Simulation summary

- YSc2Te3 (P-3m1): MACE-MPA-0 (machine-learned potential) energy of formation -1.19 eV/atom
- VTaCTe2 (P3m1, #156): PET-OMat-S (machine-learned potential) (remark: doubtful: it includes the strain energy of another functional's geometry) energy of formation -0.44 eV/atom